r²SCAN run on GeS [Amm2], Sb replacing Ge (4-fold site), 1 out of 12 finished: density of states within about 0.4 eV of the Fermi energy = 0.145 states/eV per atom
r²SCAN run on BaSrAg2Zn2 [P-3m1] finished: density of states within about 0.4 eV of the Fermi energy = 0.646 states/eV per atom
r²SCAN run on RhCo₃N [Pm3̄m], C replacing N, 1 out of 8 finished: density of states within about 0.4 eV of the Fermi energy = 0.851 states/eV per atom, spin polarisation of the electronic states near the Fermi level = -77.79 %, largest local magnetic moment (spin contribution) = 1.854 μB
SG4 run on Pd₂Cu₃ [C2/m], neutral interstitial O atom, supercell size: 30 atoms finished: density of states within about 0.4 eV of the Fermi energy = 0.504 states/eV per atom
r²SCAN run on TaWMo₂ [Imm2] finished: density of states within about 0.4 eV of the Fermi energy = 0.438 states/eV per atom
HSE run on Ba₂Ag₄Sn₃Bi [P4̄m2] finished: density of states within about 0.4 eV of the Fermi energy = 0.395 states/eV per atom
r²SCAN run on CaPt₄Au₈ [C2/m], neutral vacancy on the Au sublattice (next to 5 Au, 1 Ca and 4 Pt), supercell size: 26 atoms finished: density of states within about 0.4 eV of the Fermi energy = 0.442 states/eV per atom
HSE run on Ru₄Rh [P3̄m1], Au replacing Ru (site 4 of 4), 4.17% Au-doped finished: density of states within about 0.4 eV of the Fermi energy = 0.705 states/eV per atom